DFT results

mBEEF run on Ni2AgCuAl6 (space group P3m1, no. 156) (remark: doubtful: it includes the strain energy of another functional's geometry) finished: formation enthalpy = -0.4 eV/atom
GGA-PBEsol run on Zn4SeTeS2 (space group Cm, no. 8) (remark: doubtful) finished: mean high-frequency relative permittivity = 7.177, static refractive index n(0) averaged over directions = 2.679
optB88-vdW run on Cu4ZnHgGe2Se6Te2 (space group Amm2, no. 38) (remark: doubtful: it includes the strain energy of another functional's geometry) finished: excess enthalpy over a mechanical mixture of Amm2 Cu2HgGeSe3Te and Amm2 Cu2ZnGeSe3Te = 10.05 meV per atom
HSE12 run on Pd5In (space group R32, no. 155), Zn(Pd) (next to 2 In and 10 Pd), on 1 of 20 sublattice sites (remark: doubtful) finished: D(E) averaged from about 0.4 eV below to about 0.4 eV above E_F = 0.306 states/eV per atom
GGA-PBEsol run on NbMoN (space group P4/nmm, no. 129) finished: formation enthalpy = -0.9 eV/atom
r2SCAN+rVV10 run on Cs2Li3GaO4 (space group Ibam, no. 72), Mn(Li) (site 2 of 2), on 1 of 12 sublattice sites finished: substitution energy = 3.3 eV
GGA-PBEsol run on Rb6AsBi (space group P-6m2) finished: D(E) averaged from about 0.4 eV below to about 0.4 eV above E_F = 0.816 states/eV per atom
GGA-PBEsol run on Co5Pt4 (space group I4/mmm, no. 139) finished: magnetic moment = 1.2 μB/atom
r²SCAN run on Pb3ZrTiSnO9 (space group Cm, no. 8) finished: cell volume per atom = 14 Å^3/atom
HSE06 run on In5P4As (space group R-3m) finished: calculated energy gap = 0.0 eV
HSE06 run on Ti2CuH2 (100) surface (space group I4/mmm, no. 139), 4.7 Å thick film finished: D(E) averaged from about 0.2 eV below to about 0.2 eV above E_F = 0.482 states/eV per atom
HSE06 run on Rb2AcLaS4 (space group P2/m, no. 10) finished: calculated maximum gap around the Fermi energy = 3.599 eV, calculated energy gap between occupied and unoccupied states = 3.599 eV
r²SCAN run on CrIr (11-20) surface (space group P-6m2, no. 187), 6.6 Å thick film (remark: doubtful: the cells may be in different spin or electronic states, so their differences needn't come from the stated change) finished: mean nearest-neighbour distance = 2.420 Å, slab thickness between the outermost nuclei = 5.206 Å, shortest nearest-neighbor distance = 2.304 Å
r2SCAN+SOC run on TaW2MoP4 (space group P3m1) finished: D(E) averaged from about 0.4 eV below to about 0.4 eV above E_F = 0.398 states/eV per atom
HISS run on Co2Ni8Zn (space group C2/m), (100) surface, 12.2 Å film (remark: doubtful: the cells may be in different spin or electronic states, so their differences needn't come from the stated change) finished: work function φ = 4.2 eV
N12 run on Ba2Hg (space group I4/mmm, no. 139), Ga(Hg), on 1 of 9 sublattice sites finished: substitution energy = 0.3 eV
MS-B86bl run on LaTa4O12 (space group Im-3m, no. 229), Sb(Ta), on 1 of 8 sublattice sites (remark: doubtful: it includes the strain energy of another functional's geometry) finished: substitution energy = 5.3 eV
PET-OMAD-S (machine-learned potential) run on LaInSe2 (space group R-3m, no. 166) finished: cell volume per atom = 30 Å^3/atom
HSE06 run on AuGaS2 (space group R-3m, no. 166) finished: calculated maximum gap around the Fermi energy = 1.558 eV, calculated energy gap between occupied and unoccupied states = 1.558 eV
rev-vdW-DF2 run on Pt3Pd2 (110) surface (space group I4/mmm, no. 139), 3.9 Å thick film finished: calculated energy gap = 0.0 eV
r²SCAN run on sodium azide (10-10) surface (space group R-3m, no. 166), 6.3 Å thick film finished: calculated energy gap = 2.7 eV
LDA run on Sc2S3 (space group R-3), Ti substituting for Sc (site 1 of 3), 1 in 12 finished: M_tot per cell = 1.001 μB, maximum local spin moment = 0.488 μB
GGA-PBEsol run on TaNb (space group Fd-3m) finished: D(E) averaged from about 0.4 eV below to about 0.4 eV above E_F = 1.379 states/eV per atom
GGA-PBEsol run on PtAg (space group P-3m1), (10-10) surface, 9.6 Å film (remark: doubtful: the cells may differ in a second way, such as a distortion that only some of them made, so their differences needn't come from the stated change) finished: D(E) averaged from about 0.2 eV below to about 0.2 eV above E_F = 0.746 states/eV per atom